Crystal; Space group; System; Method; Remark; Result
interstitial H in non-crystalline In-Ga oxide of metal ratio In:Ga = 1:1; -; model 4 (180 atoms/cell), Fermi level at EC, reservoir ½H2; HISS; "a learned potential made the glass; not checked against measurements; includes a lasting rearrangement of the glass"; formation energy at the most stable site (charge -1, as a hydroxyl beside two trapped electrons) -0.82 eV
W; Pm-3n; O trapped at a vacancy, the lowest of the inequivalent W sites, vacancies in equilibrium, under 1 bar of O2, if no compound forms; RPBE on rescaled r2SCAN geometries; not checked against measurements; "log10 of the solubility in O atoms per host atom (100 °C) -30.6; log10 of the solubility in O atoms per host atom (400 °C) -18.8; log10 of the solubility in O atoms per host atom (800 °C) -13.2"
In-Ga-Zn oxide (amorphous, 2:1:2 metal atomic ratio); -; "In atom (with a share of the trapped electrons; neighbours O at 2.13, 2.21, 2.24, 2.26 and 2.33 Å; nearest metal In at 2.81 Å; 2.71 Å from the defect) at interstitial H (charge -1; as a hydroxyl; nearest metals Ga at 2.3 Å, In at 2.4 Å, Zn at 2.7 Å, In at 2.7 Å and Zn at 2.8 Å)"; LAK on r2SCAN geometries; "such values missed their lab check, which had only other elements; a learned potential made the glass; it may ionize in a larger cell; metals trap two of the electrons, and in HSE06 such forms are almost never as stable as charge +1"; "quadrupole coupling C_Q of ¹¹⁵In -237 MHz; field-gradient asymmetry η 0.86"
OH-terminated amorphous HfO2 (6.7 OH nm⁻²); -; reaction benzaldehyde → benzaldehyde* (bound by its C and its O), surface cell area 1.19 nm², p = 10 Pa; transition-state theory on r2SCAN+rVV10; "this method missed its lab check on sticking probabilities; one patch of a glass that a learned potential made"; "Arrhenius activation energy of the reaction from the adsorbed state (250 °C) 0.56 eV; log10 of the prefactor of the reaction from the adsorbed state in s⁻¹ (250 °C) 12.3; log10 of the rate constant of the reaction from the adsorbed state in s⁻¹ (250 °C) 6.9; log10 of the reverse rate constant in s⁻¹ (250 °C) 12.7; log10 of the forward rate per site in s⁻¹, ignoring the reverse reaction (250 °C) 4.3"
the reaction cyclo[CH(SiCl2)CHCHCHCH]* → cyclo[CH(SiCl)CHCHCHCH]* + Cl* on Si-terminated TiSi(210) (axes b < c < a); -; -; rev-vdW-DF2; this method missed its lab check; activation barrier from the adsorbed reactant 0.12 eV
reaction Ni(CH2CHCH2)Cp(g) + 2 SiH3N(CH3)2(g) → NiSi2(s) + 2 CH3NCH2(g) + 4 C2H2(g) + 5 H2(g); -; -; optB88-vdW//rev-vdW-DF2; this method missed its lab check, putting depositions too far uphill; "electronic reaction energy 9.75 eV; reaction free energy with each gas at 1 bar (200 °C) 3.52 eV; reaction free energy with each gas at 1 bar (300 °C) 2.42 eV; reaction free energy with each gas at 1 bar (400 °C) 1.31 eV"
elementary step CH3NH* + * → CH3* + NH* on Ir(111); -; -; harmonic transition-state theory on r2SCAN+rVV10//rev-vdW-DF2; the same calculation in rev-vdW-DF2 missed its lab check on barriers; "log10 of the forward rate constant in s⁻¹ (200 °C) -4.4; log10 of the forward rate constant in s⁻¹ (300 °C) -1.3; log10 of the forward rate constant in s⁻¹ (400 °C) 0.9; log10 of the backward rate constant in s⁻¹ (300 °C, per site at unit coverages) -5.9"
wurtzite AlN co-doped with Zn (8.33% of cation sites) and Hf (8.33% of cation sites); -; (0001) film, +3% biaxial strain, one Al40Zn4Hf4N48 SQS; r2SCAN+rVV10; -; "effective coordination number of Al 4.0; mean bond length of Al 1.920 Å; effective coordination number of Zn 3.9; mean bond length of Zn 2.069 Å; effective coordination number of Hf 4.1; mean bond length of Hf 2.065 Å"
InGaZnO4 (indium gallium zinc oxide); No. 10; defect pair of a F interstitial defect and a substitutional Al impurity at the Ga site (F_i–Al_Ga), Ga and Zn ordered in rows, charge 0, spin 1/2, about C1 symmetry, nucleus: Ga with 4 O at 1.83 to 1.87 Å, 1.83 Å from the atom with the most spin; PBEsol on HSE06 geometries; -; "quadrupole coupling eQVzz/h of ⁶⁹Ga -14.6 MHz; net spin on the atom (in its Voronoi cell) -0.005 electrons"
Si0.5Ge0.5(100)-2×1 with one H per dimer atom, post-replacement of 1.6 H/nm² with Cl; -; removal of one surface atom as SiCl(g), periodic surface cell, 1.23 nm² in area; rev-vdW-DF2//r2SCAN+rVV10; "not checked against measurements; an upper bound; one random arrangement of the alloy"; removal energy (at the easiest site found, with any ligands taken from the surface) 5.14 eV
W substituting for Si at the (110) twin boundary in MnP-type NiSi; -; one solute atom per 0.68 nm²; GGA-PBEsol; "not checked against measurements; the fracture surfaces are metastable"; Rice-Wang change in the work of separation per solute atom (negative if embrittling) (solute left where the cleavage finds it) 0.58 eV
RuTi; No. 221; vacancy-mediated migration of W, substituting for Ru, as a complex with a vacant Ru site; optB86b-vdW on r2SCAN geometries; not checked against measurements; solute-vacancy binding energy (positive if they attract) -0.04 eV
ZnO (zinc monoxide); -; substitutional Au impurity at the Zn site (Au_Zn), q = -1, Au relaxed off-site, no electron–phonon scattering, defect density 1e20 cm⁻³, isotropic average; HSE06 (partly with r2SCAN force constants) + T-matrix and Boltzmann transport; "the same calculation in r2SCAN missed its lab check on dopants that give free carriers; the defect's scattering is probably a little low"; "lattice thermal conductivity at 200 K 35.6 W/(m K); lattice thermal conductivity at 400 K 20.2 W/(m K); lattice thermal conductivity at 600 K 14.0 W/(m K)"
gas-phase reaction SiH2I2 + NH3 → SiH2I(NH2) + HI; -; -; r2SCAN-D4//PBE0-D3(BJ); -; reaction enthalpy at 298 K 16.1 kJ/mol
wurtzite GaN; P63mc; interstitial Ti; HSE; -; "distance from the Ti atom to its nearest neighbour, N (charge +4) 1.89 Å; distance from the Ti atom to its nearest neighbour, N (charge +3) 1.83 Å; distance from the Ti atom to its nearest neighbour, N (charge +2) 2.09 Å; distance from the Ti atom to its nearest neighbour, N (charge +1) 2.14 Å"
Si(111), with one H on each top Si atom, then modified (added H: 6.9 per nm²); -; recoil ejection of SiH3 from the surface, center-of-mass impulse on SiH3 along the outward normal, with its Si atom 0.68 Å below the highest atom and 1 Si-Si bond to the substrate, cell area 1.15 nm², T = 0 K; PBEsol on r2SCAN geometries; the same calculation in r2SCAN missed its lab check on differences between elements' cohesive energies; frozen-atom removal energy (to take neutral SiH3 far away with every atom frozen) 3.05 eV
α-trisilicon tetranitride; -; substitutional Ga impurity at the Si site (Ga_Si), substitutional on Wyckoff letter c (multiplicity 6), nitrogen coordination number 4, mean neighbour distance 1.73 Å; r²SCAN; this charge state isn't settled; "distance from the Ga atom to its nearest neighbour, N (charge -3) 1.85 Å; displacement of the Ga atom from the lattice site (charge -3) 0.05 Å"
MeSO3H adsorbed on α-cristobalite SiO2(101) with 4.9 single silanols per nm²; -; coverage 0.61 per nm², intact; RPBE-D3//r2SCAN+rVV10; the same calculation in r2SCAN+rVV10 missed its lab check; adsorption energy (negative if bound) -0.83 eV
transition state (TS) of HfCl4(g) + C6H5OH(g) → Hf(OC6H5)Cl3(g) + HCl(g); -; "singlet path; second reactant: a molecular model of a phenolic hydroxyl; surface modeled: an oxidised carbon mask, or a resist"; ωB97X-D3(BJ); -; "H-Cl distance (forming bond) 1.43 Å; H-Cl Mayer bond order (forming bond) 0.68"
In-Ga-Zn oxide (amorphous, 5:1:6 metal atomic ratio); -; O atom (bonded to 4 Zn at 1.95 to 2.03 Å), melt-quench model no. 1, without defects; HSE06 on r2SCAN geometries; "such values missed their lab check; a learned potential made the glass"; quadrupole coupling C_Q of ¹⁷O -3.92 MHz
layered hexagonal (held flat) GaN with B on 12.5% of the cation sites; -; stress-free, one quasi-random Ga42B6N48 cell; GGA-PBEsol; not checked against measurements; "lattice constant a 3.169 Å; lattice constant c 5.072 Å"
Nb2B3; No. 63; (101) surface orientation, in-plane transport direction orthogonal to [10-1], no grain boundaries, purely diffuse surface scattering; r2SCAN + a Boltzmann size-effect model; "not checked against measurements; its bulk resistivity comes from a calculation that missed its lab check"; "thin-film resistivity at 295 K (5 nm thick) 31.2 μΩ cm; thin-film resistivity at 295 K (10 nm thick) 24.0 μΩ cm; thin-film resistivity at 295 K (20 nm thick) 20.2 μΩ cm"
single W adatom on 1 ML pseudomorphic Nb/Mo(110); -; -; r2SCAN+rVV10; the added element's arrangement is assumed; "distance to the nearest Nb atom (at its lowest site) 2.48 Å; height above the clean surface's outermost atom (at its lowest site) 1.84 Å; Bader charge (at its lowest site) -0.60 e; magnitude of its Hirshfeld spin moment (at its lowest site) 0.00 μB"
TiN(100) (clean surface); -; "MoF6 adsorbed on a full inhibitor layer of acetylacetone (enol) (bound by Hacac → C5H7O2* + ½ H2; 3.4 per nm²), 1.78 nm² of surface per supercell"; r2SCAN+rVV10; "its electronic state is in doubt; the adsorbed precursor is ionized, so this holds only at about one per cell"; "shortest distance from the molecule's F to an inhibitor's H 2.18 Å; height of the precursor's Mo above the undisturbed layer's top heavy atom 2.5 Å; net Bader charge of the adsorbed molecule -0.98 e"